First-principles data

## barium iridium rhodium oxide (BaIrRhO₆) in P312, no. 149, [0001] axis strained by +1%, remaining dimensions unchanged
DFT-PBEsol results
density of states N(E) averaged over approximately E_F ± 0.2 eV: 0.671 states/eV per atom
strain energy per atom: 0.407 meV atom⁻¹
tension-positive uniaxial stress: 0.894 GPa